Simulation summary

DFT-PBEsol run on a single Fe adatom at a close-packed step of W(110) (remark: the same calculation in r2SCAN+rVV10 missed its lab check on metal adatoms) finished: energy change on adsorbing a free atom at the step's foot (negative if bound) = -5.632 eV